Computed values

* Cs2SiS3 (C2/m): HSE V/N 34.4 Å³/atom
* Ta2Mo5 (R-3m), -2% biaxial strain in the (10-10) plane: PET-OMat-S (machine-learned potential) V/N 16.1 Å³/atom
* PTe (Cmcm): rev-vdW-DF2 V/N 24.4 Å³/atom
* Ba2ZnAl (Imm2): HSE V/N 33.3 Å³/atom
* V12Sn2SiGe (Fm-3): PET-OMat-S (machine-learned potential) V/N 14.3 Å³/atom
* AuCuIn (P-6m2): GGA-PBEsol V/N 16.9 Å³/atom
* BeFe2Si (P4/mmm): DFT-LDA V/N 9.3 Å³/atom
* Pb4STe3 (R-3m), R3m order with 12% unlike pairs: r²SCAN V/N 32.6 Å³/atom
* NbMnAs (P-62m): r²SCAN (remark: not the ground state; doubtful) V/N 15.4 Å³/atom
* Hf2MoSiC4 (P3m1): r²SCAN V/N 13.7 Å³/atom
* Rb4HfS4 (I-42m): GGA-PBEsol V/N 43.9 Å³/atom
* V3Pd2Pt (P4/mmm), [110] axis strained uniaxially by +0.8%: HSE V/N 13.8 Å³/atom
* Hf4ZrAg5 (P4/mmm): r2SCAN+SOC V/N 19.3 Å³/atom
* CaRhSe3 (Cmcm): MACE-MPA-0 (machine-learned potential) V/N 21.6 Å³/atom
* Sc4Pt3Zn (P4/mmm): PET-OMat-S (machine-learned potential) V/N 18.2 Å³/atom
* Pd2PTe3 (P-3m1): r²SCAN V/N 23.3 Å³/atom